Calculations on Ni1 Pt2 Zn1 (I4/mmm, No. 139) (FM) with DFT-PBEsol yield a cell volume per atom of 13.4 Å³ per atom.